Computed values

With r2SCAN, we obtain for SbAs₃Te₆ (space group P2₁/m) (+1.2% biaxial strain in the (001) plane) a hole effective mass (harmonic mean over directions) of 0.381 m_0, an elastic strain energy of 1.127 meV/atom and a ⟨σ_∥⟩ (tension positive) of 0.446 GPa.
With r2SCAN+D3(BJ), we obtain for ZrTeS₄ (space group P2/m) a hole effective mass (harmonic mean over directions) of 0.215 m_0, a shear modulus (VRH average) of 23.48 GPa, a Hill Young's modulus E_H of 57.66 GPa and a Poisson's ratio (Voigt–Reuss–Hill average) of 0.228.
With AK13, we obtain for barium aluminate (BaAl₂O₄) (space group P6₃22) (remark: doubtful) a hole effective mass (harmonic mean over directions) of 3.631 m_0.
With mTASK, we obtain for MnMgCl₆ (space group P312) (remark: doubtful) a hole effective mass (harmonic mean over directions) of 1.593 m_0.
With r2SCAN, we obtain for HgAg₂SiS₃Te (space group Cm) a hole effective mass (harmonic mean over directions) of 0.743 m_0.
With PBEsol, we obtain for TiSi₃O₈ (space group P2/m) (+0.5% biaxial strain in the (001) plane) a hole effective mass (harmonic mean over directions) of 1.520 m_0, an elastic strain energy of 0.608 meV/atom and a ⟨σ_∥⟩ (tension positive) of 2.441 GPa.
Calculations on AgTaO3 (space group C2/m) (at 6 GPa) with SCAN (remark: doubtful) yield a hole effective mass (harmonic mean over directions) of 1.635 m_0.
With PBEsol, we obtain for BiSr₂PO₆ (space group Cmc2₁) (remark: doubtful) a hole effective mass (harmonic mean over directions) of 7.043 m_0.
Calculations on CdTiBr6 (space group R-3) with r2SCAN yield a hole effective mass (harmonic mean over directions) of 0.979 m_0 and a median ħω of optical transitions of 3.942 eV.
Calculations on C₄H₂₀Cl₆Ir₂O₆ (space group P1̄) with r2SCAN+D3(BJ) (remark: doubtful) yield a hole effective mass (harmonic mean over directions) of 8.026 m_0.
Calculations on Al₂YLa₃O₉ (space group P3m1) with PBEsol yield a hole effective mass (harmonic mean over directions) of 4.221 m_0.
With mBJ, we obtain for CdHgMgS₃ (space group P3m1) a hole effective mass (harmonic mean over directions) of 0.593 m_0.